Within PET-OMat-S (machine-learned potential), PtTl₂F₆ [P3̄m1, No. 164] (uniaxial strain ∥ [11̄00]: -1.5%) is found to have a cell volume per atom of 18 Å³/atom. Within HLE16, ordered MoS₀.₅SeTe₀.₅ [P3m1, No. 156] (+2% isotropic strain within the (0001) plane) is found to have a calculated E_g (direct) of 0.164 eV. Sn3Si5C8 [P3m1] (at 0.5 GPa) was studied in r2SCAN+rVV10, where its volume change equals -0.536 %. C₅H₄F₂OS₂ [C2/c, No. 15] (+0.5% isotropic strain within the (100) plane) was studied in rVV10, where its cell volume per atom equals 13 Å³/atom. Within mBEEF, Pb₂Ge₃C [P3m1, No. 156] is found to have a calculated energy gap of 0.0 eV. Within DFT-r2SCAN, ordered Cd₀.₄Hg₀.₆Te [I4̄m2, No. 119] is found to have a D_calc of 6.861 g cm⁻³, a mean nearest-neighbour distance of 2.842 Å, a unit cell dimension a of 4.653 Å, a c-axis length of 32.75 Å and an average Hg-site bond length (4 nearest neighbors) of 2.848 Å. Within PBEsol+DMFT, NbPt₃Se₆Te₂ [P3m1, No. 156] is found to have a largest paramagnetic-state d-shell local moment at long times of 0.389 Bohr magnetons, a maximum equal-time d-shell moment of 1.756 Bohr magnetons and a quasiparticle mass enhancement factor m*/m_b of 1.216. Within PET-OMat-S (machine-learned potential), ordered Sc₂Rh₄ZnAl₀.₅Ga₀.₅ [I4/mmm, No. 139] is found to have a heat of formation of -0.9 eV/atom. mercury chromite [I4₁/amd, No. 141] was studied in evGW0@r2SCAN, where its calculated energy gap equals 1.9 eV. Within DFT-r2SCAN, Zr₃TaSn₂ [P3̄m1, No. 164] is found to have an average DOS within approximately ±0.2 eV of the Fermi level of 0.569 states/eV per atom, an isotropic shear modulus μ (Hill approximation) of 40.64 GPa, a modulus of elasticity (Hill average) of 110.1 GPa, a C11 of 191.2 GPa, a C12 of 104.7 GPa and a C13 of 81.43 GPa. PbTe₃ [P4/nmm, No. 129] was studied in SG4, where its heat of formation equals -0.1 eV/atom. Within DFT-PBEsol, Ga2Al3BAs6 [Cm] (+1.2% biaxial strain in the (010) plane) is found to have a m_h* (harmonic average over directions) of 0.147 m₀, an E_strain of 3.144 meV/atom and an average in-plane stress (tensile positive) of 1.989 GPa. LiCuAlGaSe₄ [Ama2, No. 40] was studied in PET-OMAD-S (machine-learned potential), where its heat of formation equals -0.7 eV/atom. Within HISS, Fe₂Al₃Sn [Fd3̄m, No. 227] is found to have a calculated energy gap of 0.0 eV. SnPd₂SbBi₂ [Cm, No. 8] was studied in rev-vdW-DF2 (remark: doubtful), where its average DOS within approximately ±0.2 eV of the Fermi level equals 0.466 states/eV per atom. Ti2SSeTe2 [R3m] (on the lattice of Mo2SSeTe2) was studied in DFT (LDA), where its average DOS within approximately ±0.2 eV of the Fermi level equals 0.794 states/eV per atom. Ta₄NbV₃Fe₄ [P2/m, No. 10] was studied in DFT (LDA), where its calculated energy gap equals 0.0 eV. MnCo₂Al [Pm3̄m, No. 221] was studied in mBEEF, where its spin polarisation near the Fermi level equals 30.77 % and its maximum site-projected spin moment equals 3.307 Bohr magnetons. Within PET-OMAD-S (machine-learned potential), Ga₄AsTe₃ [Cmmm, No. 65] (remark: without LO-TO splitting) is found to have a highest optical phonon frequency at Γ of 178 cm-1. In₆Se₃S₂ [R3̄m, No. 166] was studied in PET-OMat-S (machine-learned potential), where its B_0 equals 35 GPa. Within mTASK, ordered Sr₀.₅Ca₀.₅SnO₃ [P4/mmm, No. 123] is found to have an optical reflectance for 589 nm light of 7.895 %, an index of refraction n for 589 nm light of 1.782, an Im(ñ) at 589 nm of 0.000, an index of refraction n for 193 nm light of 1.992 and an Im(ñ) at 193 nm of 0.180. Within PET-OMat-S (machine-learned potential), CoPtRu₂Si₅ [P3m1, No. 156] is found to have a C44 of 65.53 GPa, a ν_VRH of 0.421, an isotropic aggregate V_P of 5.266 km/s, a polycrystalline shear wave velocity of 1.940 km/s and a Θ_D (elastic) of 266.9 K. Within PET-OMat-S (machine-learned potential), Co₃AuSn₆ [R3̄m, No. 166] is found to have a B_0 of 93 GPa. Within r2SCAN+D3(BJ), Hf₃Sn₃S₂Se₁₀ [Cm, No. 8] is found to have an average DOS within approximately ±0.4 eV of the Fermi level of 0.200 states/eV per atom.